Simulation summary

When HgRhF6 [R-3] is calculated with PET-OMat-S (machine-learned potential), the frequency of the lowest Γ-point optical mode (negative values denote imaginary frequencies) is 92.29 cm⁻¹.
When Ga2CO [I-42d] is calculated with DSH, the theoretical band-gap energy is 2.93 eV.
We ran evGW0@r2SCAN on CdTe₆Zn₅ [P31m, #157] and found that its theoretical band-gap energy is 2.45 eV.
We ran r²SCAN on Al₃CuGa₂O₈ [Imm2, #44] and found that its electron effective mass m* is 0.34 m_0.
When Au₂BaIn [R-3m, #166] is calculated with r²SCAN, the density ρ is 9.645 g/cc, the ⟨dNN⟩ is 2.986 Å, the lattice parameter along the a axis is 4.791 Å, the unit-cell parameter c is 16.79 Å and the mean distance d_avg of the 10 nearest atoms from the Au site is 3.161 Å.
We ran HSE on RhPt2Sn [P4/mmm] and found that its ΘD (elastic) is 321.6 K.
We ran WC on Cd₂Ge₂Sr [I4/mmm, #139] and found that its DOS near EF (about ±0.2 eV) is 0.411 states/eV per atom.
When AgGaLaNi [R3m, #160] (constrained to the LaNiCuGa lattice) is calculated with r²SCAN (remark: without LO-TO splitting), the maximum zone-center phonon frequency (no LO-TO splitting) is 235 cm⁻¹.